Q: What does r2SCAN+rVV10 give for a shorted capacitor of polar (Pca21) Hf0.5Zr0.5O2 (111) between Ru(0001) electrodes (6 cation planes thick, ordered alloy, hcp Ru strained to fit the film, abrupt single-domain model, polarization counted from cubic fluorite, with W in place of the metal of the electrode's first plane at its top interface, polarized away from the top interface, at the interface that the polarization points toward) (remark: not checked against measurements)?
A: The areal density of contacts from the film's Hf to the electrode's Ru is 13.3 per nm², the shortest length of contacts from the film's Hf to the electrode's Ru is 2.96 Å and the mean length of contacts from the film's Hf to the electrode's Ru is 3.27 Å.